Simulation summary

1. TaNb2S3Se3 (space group P3m1): r²SCAN+D3(BJ) density of electronic states g(E) within roughly 0.2 eV on either side of the Fermi level 0.600 states/eV per atom
2. Ti3GaC2 (space group P63/mmc): r2SCAN formation energy from the elements -0.97 eV atom⁻¹
3. Sr2PtAl (space group R3m), -1.2% biaxial strain in the (0001) plane: mBEEF average volume per atom 33.5 Å³/atom
4. Cs3H2F (space group Immm): HSE06 formation energy from the elements -1.02 eV atom⁻¹